MoSi2O7 in Cc, #9 was studied in r²SCAN+U, where its computed band-gap energy equals 4.0 eV. Ta3Zr6Na2C6O6 in C2/m, #12 was studied in DFT-r2SCAN, where its formation energy equals -1.9 eV/atom. Within DFT-r2SCAN, AlScN2 in R-3m, #166 is found to have a modulus of rigidity of 164 GPa and a tensile modulus of 401 GPa. Within DFT-r2SCAN, the (10-11) surface of TaN in P-62m is found to have a fluorine adsorption energy calculated with the r²SCAN functional of -2.51 eV.